PH2F3 in Cm, no. 8 by r2SCAN+D4 → V/N 12.2 Å3/atom
GaIrTb6 in I222, no. 23 by r²SCAN → V/N 27.0 Å3/atom
KCu2As4 in Fddd by r²SCAN → V/N 21.7 Å3/atom
NaCs2Sb in P63/mmc, no. 194 by r2SCANh → V/N 45.8 Å3/atom
ZrPbF8 in P-4, no. 81 by r²SCAN → V/N 11.3 Å3/atom
V4Sr3O12 in P4/mmm, no. 123 by r²SCAN → V/N 11.6 Å3/atom
Ga4Cu3YO12 in Im-3, no. 204 by r²SCAN → V/N 9.7 Å3/atom
Pb2Hg2Pd in P4/mnc, no. 128, no spin by r²SCAN → V/N 25.5 Å3/atom